Simulation summary

r2SCAN+rVV10 gives a free-standing (110) film of 8 cation layers cut from cubic (fluorite, Fm-3m) CeO2 (with 1 × (3 O replaced by 2 N) on each face per 42 Å² cell) (remark: not checked against measurements) a cation interlayer relaxation Δd_1,2 vs. bulk (counted from the surface inward, top and bottom averaged) of -7.1 %, a cation interlayer relaxation Δd_2,3 vs. bulk (counted from the surface inward, top and bottom averaged) of -0.6 %, a cation interlayer relaxation Δd_3,4 vs. bulk (counted from the surface inward, top and bottom averaged) of 0.5 % and a cation interlayer relaxation Δd_4,5 vs. bulk (counted from the surface inward, top and bottom averaged) of -0.4 %.
r2SCAN+rVV10 gives a freestanding (001)-oriented antipolar Pbca ZrO₂ thin film with a thickness of 6 cation layers (orientation given for a 10.1 × 5.3 × 5.1 Å bulk cell, each surface carrying 2 adsorbed HF per 53 Å²) (remark: not checked against measurements) a cation interlayer relaxation Δd_1,2 vs. bulk (counted from the surface inward, top and bottom averaged) of -2.5 %, a cation interlayer relaxation Δd_2,3 vs. bulk (counted from the surface inward, top and bottom averaged) of -0.2 % and a cation interlayer relaxation Δd_3,4 vs. bulk (counted from the surface inward, top and bottom averaged) of -0.3 %.